Simulation summary

rhombohedral Y₂₆Ni₄Co₉PdSi₁₃I₂₅ [R3] by r2SCAN (remark: the magnetic order is undecided) => net magnetic moment μ 0.07 Bohr magnetons per atom
cubic Sc₃Cu₃Sb₄ [I4̄3d] by r2SCAN => volume per atom 20.0 Å³ per atom